{"formula": "orthorhombic Ag₃Cu₇", "sg": "Pmmm, orthorhombic", "case": "(110) face, 8.1 Å thick film", "xc": "WC", "remark": "doubtful: it includes the strain energy of another functional's geometry", "surface energy per unit area [J/m2]": 1.54}
{"formula": "trigonal Zn₁₆CS₁₅", "sg": "P3m1, trigonal", "xc": "r²SCAN+rVV10", "remark": "doubtful: the moment doesn't fit the electron count, so bands are partly filled on this k-mesh", "largest atomic spin magnetic moment [Bohr magnetons]": 0.615}
{"formula": "trigonal IrCo", "sg": "P3̄m1, trigonal", "case": "(101̄0) face, 4.6 Å thick film", "xc": "HSE06", "computed bandgap [eV]": 0.00}
{"formula": "tetragonal Hf₃NbCN₂", "sg": "I4mm, tetragonal", "case": "(100) face, 6.7 Å thick film", "xc": "PBEsol", "vacuum work function [eV]": 3.06}